| formula | case | theory | remark | result |
|---|---|---|---|---|
| germanium-I | substitutional O dopant, in its lowest form at each charge | DD-r2SCAN | - | relaxation volume of the defect with charge 0 -13.1 Å³; minimum dE_f/dε over defect orientations for biaxial tensile strain in the (001) plane, charge state 0 -7 meV/%; biaxial strain coefficient of the defect formation energy ((001) plane, tensile positive), highest value over all orientations, charge state 0 248 meV/%; strain derivative of the defect formation energy for uniaxial stress along [110] (tensile strain positive), charge state 0, minimum over defect orientations -3 meV/%; rate of change of the formation energy with uniaxial-stress tensile strain along [110], q = 0, highest value over orientations 123 meV/% |
| wurtzite Al₀.₇₅Sc₀.₂₅N doped with 8.33% B on the cation sites | (0001) film at +2% biaxial strain, one quasi-random Al32Sc12B4N48 cell | PBEsol | not checked against measurements | clamped static relative permittivity perpendicular to the c axis 10.56; c-axis static dielectric constant, strain-clamped 14.57 |